We ran HSE06 ΔSCF on a Hf atom (bonded to 1 H at 1.90 Å and 7 O at 2.02 to 2.54 Å; bonded to the added H; 0.8 Å into the orthorhombic Hf0.5Zr0.5O2 from the interface) at an O vacancy with added 2 H (charge 0; 0.9 Å into the orthorhombic Hf0.5Zr0.5O2 from the interface) in a stack of amorphous SiO2 with an orthorhombic Hf0.5Zr0.5O2(100) overlayer (remark: atoms' shifts narrowly missed their lab check; one small model of the interface; the alloy is an ordered stand-in; the frozen core made Hf's shifts 21% too large in test molecules) and found that its change in the same atom's Hf 4f binding energy on introducing the defect is 0.05 eV.

When the (F_O + In_Hf) complex in monoclinic HfO2 (space group P2_1/c) (charge -2, on the O site with 3 Hf at 2.04 to 2.14 Å, atom: Hf with 6 O at 2.00 to 2.33 Å and 1 F at 2.33 Å, 2.2 Å from the defect) is calculated with PBEsol ΔSCF on r2SCAN geometries (remark: such values missed their lab check, which had only other elements; the frozen core may make Hf's shifts 10 to 20% too large), the E_B(Hf 4f) − E_B(Hf 4f, perfect crystal) is -0.49 eV.